According to DFT-PBEsol, In3AlN2As2 (Cm) has an avg. 1NN shell distance (In site) of 2.335 Å.